Task: estimate the r2SCAN+rVV10 result for C2 Li2 O6 Zn1 (#148).
Answer: rigidity modulus 28 GPa and modulus of elasticity in tension 74 GPa

Task: estimate the DFT (r2SCAN) result for Fe15 Pd1 (#221).
Answer: rigidity modulus 66 GPa and modulus of elasticity in tension 176 GPa

Task: estimate the r2SCAN+U result for alpha-MnMoO4-type CrVO4.
Answer: rigidity modulus 63 GPa and modulus of elasticity in tension 168 GPa

Q: What does DFT (r2SCAN) give for N8 Si5 Sr2 (#31)?
A: The rigidity modulus is 97 GPa and the modulus of elasticity in tension is 245 GPa.